{"formula": "otherwise hydrogen-terminated Si(001) 2x1 surface with rebonded SB-type steps", "case": "reaction BCl3(g) → BCl2* + Cl* (dissociative adsorption) at the two atoms of the upper terrace's last dimer (bare Si and bare Si), 4.73 nm² simulation cell", "xc": "r²SCAN+rVV10", "remark": "a bare dimer is flat rather than buckled in some state", "d(B-Si) of the new bond, product [Å]": 2.00, "d(Cl-Si) of the new bond, product [Å]": 2.09}